Calculated properties

Within DD-r²SCAN, Ti on the La site in hexagonal lanthanum(III) oxide in P$\bar{3}$m1, No. 164 (total spin moment of 1 μB in the 0 charge state and 0 μB in the -1 charge state, with a metastable structure in the 0 charge state) (remark: the spin is unsure; a lower electronic state was found) is found to have a transition level above valence band (0/-1) of 5.15 eV and a transition level below conduction band (0/-1) of 0.89 eV.
Within r2SCAN, a Zn atom (bonded to 3 O; to 4 O without the defect; 1.97 Å from the defect) at an O vacancy holding one H (charge -1; as H on metal; the missing O was bonded to 1 Ga and 3 Zn; nearest metals Zn at 1.5 Å, Ga at 1.7 Å, Zn at 2.0 Å, Zn at 2.3 Å and Ga at 3.5 Å) in amorphous oxide with a metal composition of In:Ga:Zn = 1:3:6 (remark: such values missed their lab check; a learned potential made the glass; metals trap two of the electrons, and in HSE06 such forms are almost never as stable as charge +1) is found to have a quadrupole coupling C_Q of ⁶⁷Zn of 17.7 MHz and a field-gradient asymmetry η of 0.87.
an O vacancy with 2 of its neighboring O swapped for 2 N, near the a-La$_2$O$_3$/a-SiO$_2$ interface (distance from interface 1 into the amorphous La$_2$O$_3$: 0.5 Å) was studied in r2SCAN (remark: one site in one model; a metastable level in HSE06; the same calculation in HSE06 missed its lab check), where its transition level above valence band of amorphous La2O3 (+1/0) equals 0.38 eV.
An O atom (bonded to 2 In and 2 Ga; 3.13 Å from the defect) at an O vacancy holding one H (charge -1; as H on metal; the missing O was bonded to 3 In; nearest metals In at 1.7 Å, In at 1.7 Å, In at 2.2 Å, Zn at 3.1 Å and Zn at 3.3 Å) in amorphous InGaZnO4 of low density (4.75 g/cm³) was studied in HSE06 on r²SCAN geometries (remark: such values missed their lab check; a learned potential made the glass; it may ionize in a larger cell; metals trap two of the electrons, and in HSE06 such forms are almost never as stable as charge +1), where its quadrupole coupling C_Q of ¹⁷O equals 2.09 MHz.
Within RPBE, a lone Mg ad-atom on Hf(0001) (remark: the same calculation in r2SCAN+rVV10 missed its lab check on metal adatoms; the slab's magnetism may be an artefact) is found to have an adsorption energy from the free atom (negative if bound) of -1.603 eV.
Within HSE06 on r²SCAN geometries, an O atom (bonded to 4 Zn at 1.92 to 2.17 Å) in amorphous In-Zn oxide (In:Zn = 1:5) (defect-free, quenched sample 4) (remark: such values missed their lab check; a learned potential made the glass) is found to have a quadrupole coupling C_Q of ¹⁷O of 1.01 MHz.
An O atom (in C4H10GaO3; bonded to H and O; donating an H bond to O) of the adsorbed product of the step O-GaEt2* + O3 → O-GaEt(CH2CH2-OOOH)* (earlier: GaEt3 binds at O-H and loses Et as C2H6) on hydroxylated β-Ga2O3(010), with 5.8 terminal OH and 5.8 bridging OH per nm² (coverage 0.73 per nm²) was studied in r²SCAN+rVV10 (remark: the product may have lower forms), where its bond length O-H equals 1.00 Å, its bond length O-O equals 1.41 Å, its hydrogen-bond length from H to its acceptor (donated to O) equals 1.66 Å and its height above the adsorbate-free surface's top heavy atom equals 1.4 Å.
A Si atom (bonded to 1 O at 1.68 Å and 2 Si at 2.41 Å; 2.2 Å from the defect's centre; 0.2 Å into the Si from the interface) at an O vacancy with added 2 H (charge +2; 1.4 Å into the amorphous HfO2 from the interface) in a stack of Si(001) with an overlayer of HfO$_2$ was studied in PBEsol ΔSCF on HSE06 geometries (remark: atoms' shifts narrowly missed their lab check; one small model of the interface; the passivant doesn't stay bonded at the defect; the frozen core made Si's shifts 12% too large in test molecules), where its core-level Si 2p binding-energy shift (relative to the same atom without the defect) equals -0.50 eV, its initial-state part of the Si 2p shift (relative to the same atom without the defect) equals -0.13 eV and its final-state (screening) part of the Si 2p shift (relative to the same atom without the defect) equals -0.37 eV.
An O atom (bonded to 3 In and 1 Ga at 1.86 to 2.34 Å) in indium gallium oxide (amorphous, 1 In per 2 Ga) (no defects, quench #7) was studied in HSE06 on r²SCAN geometries (remark: such values missed their lab check; a learned potential made the glass), where its quadrupole coupling C_Q of ¹⁷O equals -2.49 MHz.
the surface step Co(CO)$_4$(ads) → Co(CO)$_3$(ads) + CO(ads) on Co/Si-terminated CoSi(100) with a preadsorbed N(CH$_3$)$_2$ coverage of 2.6 nm⁻² (in-plane cell area 1.17 nm²) was studied in rev-vdW-DF2 (remark: this method missed its lab check on clean surfaces' barriers; the barrier may be too high, as the path starts above the reactants' lowest state; the saddle is mainly another motion than the bond's breaking), where its energy of the transition state relative to the gas-phase reactant equals -2.29 eV.
Within PBE0-D3(BJ)//ωB97X-D3(BJ), the gas-phase dissociative ionization e⁻ + MgCp(iPr) → Mg(iPr)⁺ + Cp + 2 e⁻ (remark: not checked against measurements) is found to have a thermochemical threshold energy at 0 K of 9.79 eV.
Within PBEsol ΔSCF on r²SCAN+rVV10 geometries, a surface Al atom (bonded to 4 O, and to Cl of the adsorbate; 1.0 Å below the adsorbate-free surface's top heavy atom) beside reacted ZrCl4 (split into Cl3Zr (on Al and O) and Cl (on Al)) on clean a-Al$_2$O$_3$ slab (areal coverage of 0.90 per square nanometer) (remark: its lab check passed, but had no case like this; one small patch, and a learned potential made the glass; other products may be lower) is found to have a core-level Al 2p3/2 binding-energy shift (relative to the substrate's own line) of 0.32 eV.
The etch step (*Si)(*SiH)2Si• + CHF3(g) → (*Si)(*SiH)2SiF + CHF2(g) (the dangling bond taking F from CHF3) on Si(110), with one H on each top Si atom (1.25 nm² cell) was studied in transition-state theory on HSE06-D3(BJ)//r²SCAN+rVV10 with a ωB97M-V cluster correction (remark: r2SCAN+rVV10 missed its lab check on barriers; semilocal DFT tends to lower or remove radicals' barriers), where its log10 of the rate of crossing the barrier in s⁻¹ (from the gas at 1 Torr, per free site, 25 °C) equals -19.9, its log10 of the rate of crossing the barrier in s⁻¹ (from the gas at 1 Torr, per free site, 250 °C) equals -10.0, its log10 of the rate of crossing the barrier in s⁻¹ (from the gas at 1 Torr, per free site, 600 °C) equals -4.4 and its log10 of the rate constant of crossing the barrier in s⁻¹ (from the adsorbed state, 25 °C) equals -11.3.
the aqueous cleavage of the Si-O bond of Si(OSi(OH)3)F2-OSi(OH)3 (a cluster model of SiO2) by HF2⁻ (with 3 extra explicit water molecules and 1 M etchant, via an associative route) was studied in ωB97M-V/SMD//B3LYP-D4 (remark: this method missed its lab check; the change with temperature is unreliable), where its Gibbs energy barrier at 80 °C (largest rise from the reactants or any minimum reached first) equals 31.2 kJ/mol and its log10 of the Eyring rate per bond in s⁻¹ (80 °C, 1 mol/L of etchant) equals 8.2.
Within binary-encounter-Bethe (BEB) theory on G0W0 levels//ωB97X-D3(BJ), gaseous BF(OH) (name: fluoro(hydroxo)boron) (remark: not checked against measurements) is found to have an electron-impact ionization rate coefficient (Maxwellian electrons, kT = 2 eV) of 8.4e-17 m³/s, an electron-impact ionization rate coefficient (Maxwellian electrons, kT = 3 eV) of 6.5e-16 m³/s, an electron-impact ionization rate coefficient (Maxwellian electrons, kT = 5 eV) of 4.4e-15 m³/s and an electron-impact ionization rate coefficient (Maxwellian electrons, kT = 10 eV) of 2.6e-14 m³/s.
the reaction Ir(MeCp)(cod)* + O* → Ir(cyclo[C(CH2)CHCHCHCH])(cod)* + OH* on Ir(100) (cod: 1,5-cyclooctadiene) was studied in rev-vdW-DF2, where its C-H distance in the transition state (breaking bond) equals 1.21 Å, its H-O distance in the transition state (forming bond) equals 1.41 Å, its magnitude of the transition state's imaginary frequency (rigid slab) equals 308 cm-1, its net Bader charge on the adsorbate in the transition state equals -0.46 e and its zero-point correction to the forward barrier equals -0.08 eV.